rev-vdW-DF2 gives IrO on the (211) surface of iridium a shortest iridium-iridium bond from adsorbate to surface of 2.58 angstrom and an Ir–O bond length in the adsorbate of 1.71 angstrom.